Simulation summary

When the gas-phase dissociation AlMePh⁺ → AlPh + CH3⁺ is calculated with ωB97M-V//ωB97X-D3(BJ) (remark: not checked against measurements), the dissociation energy at 0 K is 5.58 eV.